HfO2 (Pca21), Ta on Hf's site, charge 0, spin 1/2, about C1 symmetry, nucleus: Hf with 7 O at 2.04 to 2.23 Å, 3.5 Å from the atom with the most spin | HSE (remark: hardly checked against measurements for such a metal; the electron may be partly the host's own; the isotropic part lacks core polarization) | principal ¹⁷⁷Hf hyperfine value (smallest in size) 7.42 MHz | principal ¹⁷⁷Hf hyperfine value (middle in size) 7.95 MHz | principal ¹⁷⁷Hf hyperfine value (largest in size) 8.49 MHz